Task: estimate the r2SCAN result for substitutional cadmium in germanium-I (at the measured lattice, charge -2).
Answer: Bader charge of Ge (mean over 4 atoms 2.5 Å from the defect's centre) -0.07 e and Bader charge of Ge (mean over 12 atoms 4.0 Å from the defect's centre) 0.00 e

Task: estimate the r2SCAN on r2SCAN+rVV10 geometries result for a surface Ge atom (bonded to Si and 2 Ge, and to Si of the adsorbate; 0.3 Å below the adsorbate-free surface's top heavy atom) beside reacted SiMe3Cl (split into C3H9Si (on Ge) and Cl (on Si)) on buckled-dimer Si0.5Ge0.5(100)p(2×2) surface without adsorbates (coverage 0.82 per nm²) (remark: one random arrangement of the alloy; other products may be lower).
Answer: Bader charge of Ge (ground state) -0.27 e and Bader charge of Ge (with the core hole, counting its charge) -0.75 e

Q: What does r2SCAN give for interstitial H in rutile GeO2 in P42/mnm (charge +1)?
A: The Bader charge of Ge (one atom 2.5 Å from the defect's centre) is 2.58 e, the Bader charge of O (one atom 2.8 Å from the defect's centre) is -1.28 e, the Bader charge of Ge (mean over 2 atoms 3.0 Å from the defect's centre) is 2.58 e, the Bader charge of O (mean over 2 atoms 3.1 Å from the defect's centre) is -1.29 e, the Bader charge of O (one atom 3.6 Å from the defect's centre) is -1.29 e and the Bader charge of O (one atom 3.9 Å from the defect's centre) is -1.30 e.